[r2SCAN] a-InGaZnO₄, Zn atom (bonded to 4 O; 2.69 Å from the defect) at an O vacancy (charge 0; the missing O was bonded to 2 In and 1 Zn; nearest metals Zn at 1.7 Å, In at 1.8 Å, In at 2.2 Å, Zn at 2.7 Å and Zn at 3.1 Å) (remark: not checked against measurements; a learned potential made the glass; with the core hole its sign may differ): initial-state chemical shift of the Zn 1s binding energy from its mean in the defect-free film = -0.15 eV, initial-state Zn 1s core-level binding energy shift relative to the same atom in the defect-free structure = 0.23 eV